First-principles data

r2SCAN+rVV10 predicts that KInSe₂ in I4/mcm, tetragonal has an exothermicity of the O₂ uptake reaction of 3.67 eV per molecule and an O₂ uptake by weight in the first reaction step of 7.7 %.
HSEsol predicts that BaSb₂Te₄ in Pnma, orthorhombic (remark: the crystal is unstable) has an exothermicity of the O₂ uptake reaction of 4.92 eV per molecule.
r2SCAN+rVV10 predicts that NaGaSe2 in I4/mcm (remark: the crystal is unstable) has an exothermicity of the O₂ uptake reaction of 4.59 eV per molecule.
DFT (r2SCAN) predicts that ZnTiN₂ in I-42d, tetragonal has an exothermicity of the O₂ uptake reaction of 6.07 eV per molecule and an O₂ uptake by weight in the first reaction step of 34.0 %.
DFT (r2SCAN) predicts that HgAs₂S₄ in P2₁/c, monoclinic (remark: the crystal is unstable) has an exothermicity of the O₂ uptake reaction of 3.73 eV per molecule.
r2SCAN+rVV10 predicts that monoclinic TlGaSe₂ has an exothermicity of the O₂ uptake reaction of 4.56 eV per molecule and an O₂ uptake by weight in the first reaction step of 5.6 %.
r2SCAN+rVV10 predicts that tungstenite (WS₂) in P6₃/mmc, hexagonal has an exothermicity of the O₂ uptake reaction of 4.39 eV per molecule and an O₂ uptake by weight in the first reaction step of 19.4 %.
DFT (r2SCAN) gives SbAsS₃ in P2₁/c, monoclinic (remark: the crystal is unstable) an exothermicity of the O₂ uptake reaction of 3.85 eV per molecule.